Calculated properties

1. Co substituting for Al at the Σ3 (111)[1-10] symmetric tilt grain boundary in RuAl with the CsCl structure, one impurity atom per 0.62 nm²: PBEsol (remark: not checked against measurements) energy of the solute at its most stable segregation site minus that on a substitutional site in bulk RuAl -0.24 eV